When Mg substituting for In in LaPdIn4Ga2 in P4/mmm (1 in 16) is calculated with SG4, the substitution energy is -0.33 eV.

We ran r²SCAN on the neutral oxygen self-interstitial in double perovskite Ca2MnWO6 (40-atom cell) (remark: not the ground state) and found that its net spin moment of the cell is 18 μB and its largest spin moment on one atom is 4.326 μB.

When Y2Ni6B(111) in Fm-3m, cubic (17.8 Å film) is calculated with r²SCAN (remark: doubtful: the average over energy may be far from the value at the Fermi level itself, and can even change the other way), the density of states within about 0.2 eV of the Fermi level is 0.517 states/eV per atom.

We ran r2SCAN+rVV10 on Tl2CrF6(10-11) in P-3m1, trigonal (10.4 Å film) and found that its largest spin moment on one atom is 1.748 μB.